Simulation summary

- orthorhombic HfSnS₃ (Pnma): phonons at Γ and the response to a field (r2SCAN+rVV10) εs (AMSET input) 20.6, polar phonon effective energy ħω_eff 26 meV
- monoclinic ZrSnO₄ (P2/c), temperature: 900, bands: hse06, carriers: electrons, doping: 19: phonons at Γ and the response to a field (r2SCAN) εs (AMSET input) 18.2, polar phonon effective energy ħω_eff 75 meV
- monoclinic CaSc₂Te₄ (P2/m): phonons at Γ and the response to a field (r2SCAN+rVV10) εs (AMSET input) 17.7, polar phonon effective energy ħω_eff 28 meV
- orthorhombic MgSnN₂ (Pna2₁): phonons at Γ and the response to a field (r2SCAN) εs (AMSET input) 9.6, polar phonon effective energy ħω_eff 81 meV
- HgIn4P4S (R3m): phonons at Γ and the response to a field (r2SCAN) εs (AMSET input) 14.8, polar phonon effective energy ħω_eff 20 meV
- monoclinic Sr₂GeO₄ (P2₁/c): phonons at Γ and the response to a field (r2SCAN) εs (AMSET input) 12.2, polar phonon effective energy ħω_eff 48 meV
- trigonal Mg₂ZnAs₂ (P3m1), temperature: 900, bands: hse06, carriers: holes, doping: 19: phonons at Γ and the response to a field (r2SCAN+rVV10) εs (AMSET input) 24.7, polar phonon effective energy ħω_eff 30 meV
- monoclinic As₂TeSe₂ (C2/m): phonons at Γ and the response to a field (r2SCAN+rVV10) εs (AMSET input) 74.0, polar phonon effective energy ħω_eff 18 meV
- tetragonal Ag₂BeSiTe₄ (I4̄2m): phonons at Γ and the response to a field (r2SCAN) εs (AMSET input) 11.6, polar phonon effective energy ħω_eff 24 meV
- Cu2Cd3(AsO4)4 (P1): phonons at Γ and the response to a field (r2SCAN+U) εs (AMSET input) 8.6, polar phonon effective energy ħω_eff 35 meV
- rhombohedral MgCN₂ (R3̄m): phonons at Γ and the response to a field (r2SCAN+rVV10) εs (AMSET input) 7.9, polar phonon effective energy ħω_eff 65 meV
- orthorhombic GeSeS (I2₁2₁2₁), temperature: 900, bands: hse06, carriers: holes, doping: 19: phonons at Γ and the response to a field (r2SCAN+rVV10) εs (AMSET input) 9.0, polar phonon effective energy ħω_eff 27 meV